Formula, System, Theory, Remark, NQCC C_Q for ¹⁷O [MHz]
amorphous InGaZnO4 of low density (5.53 g/cm³), "O atom (bonded to 1 In, 2 Ga and 1 Zn at 1.90 to 2.31 Å), defect-free, quenched sample 2", LAK on r2SCAN geometries, such values missed their lab check; a learned potential made the glass, 2.58